Task: estimate the r²SCAN+rVV10 result for C2/m NbAs<sub>2</sub>(001) deposited on I4/m Nb<sub>21</sub>S<sub>8</sub>(110), coincidence cell 2.
Answer: interfacial work of separation 3.90 J/m2, shortest distance across the interface 2.38 Å and work function of NbAs<sub>2</sub> minus that of Nb<sub>21</sub>S<sub>8</sub> 1.45 eV

Task: estimate the r²SCAN+rVV10 result for Fm-3m Pt(111) deposited on Pm-3m PrHg(111).
Answer: interfacial work of separation 3.67 J/m2, shortest distance across the interface 2.79 Å and work function of Pt minus that of PrHg 3.13 eV

Q: What does r²SCAN+rVV10 give for P4/nmm AgLaOS(001) on Cmcm Ta3N5(001)?
A: The interfacial work of separation is 1.67 J/m2, the shortest distance across the interface is 2.18 Å and the dipole-induced potential shift at the interface is -0.802 eV.

Q: What does r²SCAN+rVV10 give for Cmce CoGe2(201) on F-43m GaP(110) (remark: this method failed a lab check: work of separation)?
A: The interfacial work of separation is 1.31 J/m2.

Task: estimate the r²SCAN+rVV10 result for I4/mmm In(101) deposited on Cmcm KCuO<sub>2</sub>(010) (remark: this method failed a lab check: work of separation).
Answer: interfacial work of separation 0.457 J/m2

Q: What does r²SCAN+rVV10 give for Fm-3m TaN(100) deposited on Pm-3m SrTl(100)?
A: The interfacial work of separation is 1.55 J/m2, the shortest distance across the interface is 2.62 Å and the work function of TaN minus that of SrTl is -1.03 eV.

Q: What does r²SCAN+rVV10 give for P4/mbm V<sub>3</sub>B<sub>2</sub>(100) deposited on P3<sub>1</sub>21 Te(10-10) (remark: this method failed a lab check: work of separation)?
A: The interfacial work of separation is 3.18 J/m2.

Task: estimate the r²SCAN+rVV10 result for Pmmn Cu3Sn(100) on Fm-3m Cu(110).
Answer: interfacial work of separation 2.81 J/m2, shortest distance across the interface 2.34 Å and work function of Cu<sub>3</sub>Sn minus that of Cu 0.163 eV

Q: What does r²SCAN+rVV10 give for Fm-3m SrO(100) on Pnma SrCaGe(001)?
A: The interfacial work of separation is 0.584 J/m2, the shortest distance across the interface is 2.35 Å and the dipole-induced potential shift at the interface is -1.51 eV.

Task: estimate the r²SCAN+rVV10 result for P4/mmm NbRu(101) deposited on F-43m ZrCoBi(110) (remark: this method failed a lab check: work of separation).
Answer: interfacial work of separation 3.66 J/m2

Task: estimate the r²SCAN+rVV10 result for Pm-3m SrMg(100) deposited on P6<sub>3</sub>/mmc YCuO<sub>2</sub>(11-20) (remark: this method failed a lab check: work of separation).
Answer: interfacial work of separation 1.42 J/m2

Q: What does r²SCAN+rVV10 give for I4/mmm Ba<sub>2</sub>ZnN<sub>2</sub>(001) deposited on R-3m NaInSe<sub>2</sub>(10-14)?
A: The interfacial work of separation is 0.742 J/m2, the shortest distance across the interface is 3.25 Å and the dipole-induced potential shift at the interface is -2.02 eV.

Q: What does r²SCAN+rVV10 give for P-3m1 BaMg<sub>2</sub>Sb<sub>2</sub>(0001) deposited on P6<sub>3</sub>/mmc MoSe<sub>2</sub>(0001)?
A: The interfacial work of separation is 0.390 J/m2, the shortest distance across the interface is 2.89 Å and the dipole-induced potential shift at the interface is 0.0320 eV.

Q: What does r²SCAN+rVV10 give for Pnma Ru<sub>2</sub>Si(100) deposited on F-43m GaAs(110) (remark: this method failed a lab check: work of separation)?
A: The interfacial work of separation is 3.04 J/m2.

Q: What does r²SCAN+rVV10 give for Cmcm YGe(001) deposited on Fm-3m TiN(100)?
A: The interfacial work of separation is 1.10 J/m2, the shortest distance across the interface is 2.45 Å and the work function of YGe minus that of TiN is 0.371 eV.

Q: What does r²SCAN+rVV10 give for Fm-3m KCl(100) deposited on P6<sub>3</sub>mc CdSe(10-10)?
A: The interfacial work of separation is 0.254 J/m2, the shortest distance across the interface is 2.68 Å and the dipole-induced potential shift at the interface is -1.23 eV.

Q: What does r²SCAN+rVV10 give for Fm-3m NiSi<sub>2</sub>(110) deposited on P2<sub>1</sub>/c Pt<sub>5</sub>Se<sub>4</sub>(001)?
A: The interfacial work of separation is 1.60 J/m2, the shortest distance across the interface is 2.47 Å and the work function of NiSi<sub>2</sub> minus that of Pt<sub>5</sub>Se<sub>4</sub> is -0.630 eV.

Task: estimate the r²SCAN+rVV10 result for Pm-3m YbIn(100) deposited on Cmcm ZrSi<sub>2</sub>(010).
Answer: interfacial work of separation 3.41 J/m2, shortest distance across the interface 3.00 Å and work function of YbIn minus that of ZrSi<sub>2</sub> -2.38 eV

Task: estimate the r²SCAN+rVV10 result for Pnma LaYO<sub>3</sub>(100) deposited on P4mm BaTiO<sub>3</sub>(110).
Answer: interfacial work of separation 2.50 J/m2, shortest distance across the interface 1.97 Å and dipole-induced potential shift at the interface -0.519 eV

Task: estimate the r²SCAN+rVV10 result for Pm-3m TmMg(110) on I4/mmm La2BiO2(101).
Answer: interfacial work of separation 1.87 J/m2, shortest distance across the interface 2.09 Å and work function of TmMg minus that of La<sub>2</sub>BiO<sub>2</sub> 0.660 eV

Q: What does r²SCAN+rVV10 give for R-3m Bi3Se4(0001) on Pm-3m PdCu3(111)?
A: The interfacial work of separation is 1.51 J/m2, the shortest distance across the interface is 2.36 Å and the work function of Bi<sub>3</sub>Se<sub>4</sub> minus that of PdCu<sub>3</sub> is 0.117 eV.

Q: What does r²SCAN+rVV10 give for C2/m In<sub>2</sub>Si<sub>2</sub>O<sub>7</sub>(110) deposited on Pnma MoO<sub>3</sub>(100)?
A: The interfacial work of separation is 0.313 J/m2, the shortest distance across the interface is 2.53 Å and the dipole-induced potential shift at the interface is 0.497 eV.

Q: What does r²SCAN+rVV10 give for P63/mmc C(0001) on Cmc21 Zn2PN3(100) (remark: this method failed a lab check: work of separation)?
A: The interfacial work of separation is 0.338 J/m2.

Task: estimate the r²SCAN+rVV10 result for P6<sub>3</sub>/mmc Zr(0001) deposited on C2/m Lu<sub>2</sub>Si<sub>2</sub>O<sub>7</sub>(110) (remark: this method failed a lab check: work of separation).
Answer: interfacial work of separation 1.64 J/m2

Q: What does r²SCAN+rVV10 give for Pm-3m ZrRu(110) deposited on R-3c GaBO<sub>3</sub>(10-11) (remark: this method failed a lab check: work of separation)?
A: The interfacial work of separation is 2.55 J/m2.

Task: estimate the r²SCAN+rVV10 result for I-42d CuPN2(101) on P42/mnm TiO2(100).
Answer: interfacial work of separation 1.33 J/m2, shortest distance across the interface 1.82 Å and dipole-induced potential shift at the interface -1.57 eV

Q: What does r²SCAN+rVV10 give for P63/mmc Ti2AlN(0001) on P63mc BeO(10-10) (remark: this method failed a lab check: work of separation)?
A: The interfacial work of separation is 1.68 J/m2.

Task: estimate the r²SCAN+rVV10 result for Im-3m Nb(110) deposited on P-3m1 BaMg<sub>2</sub>P<sub>2</sub>(10-11) (remark: this method failed a lab check: work of separation).
Answer: interfacial work of separation 1.42 J/m2

Task: estimate the r²SCAN+rVV10 result for R-3m RbTbS<sub>2</sub>(10-14) deposited on P4mm BaTiO<sub>3</sub>(210).
Answer: interfacial work of separation 1.40 J/m2, shortest distance across the interface 2.28 Å and dipole-induced potential shift at the interface -0.187 eV

Task: estimate the r²SCAN+rVV10 result for P6<sub>3</sub>/mmc Ti<sub>2</sub>AlN(0001) deposited on C2/c SrGa<sub>4</sub>O<sub>7</sub>(110) (remark: this method failed a lab check: work of separation).
Answer: interfacial work of separation 2.75 J/m2

Q: What does r²SCAN+rVV10 give for Fm-3m Cu(100) deposited on Pm-3m Ti<sub>3</sub>AlC(100)?
A: The interfacial work of separation is 3.06 J/m2, the shortest distance across the interface is 1.99 Å and the work function of Cu minus that of Ti<sub>3</sub>AlC is 0.104 eV.

Task: estimate the r²SCAN+rVV10 result for Fm-3m Cu(111) deposited on Pbcn CaB<sub>2</sub>O<sub>4</sub>(101) (remark: this method failed a lab check: work of separation).
Answer: interfacial work of separation 0.715 J/m2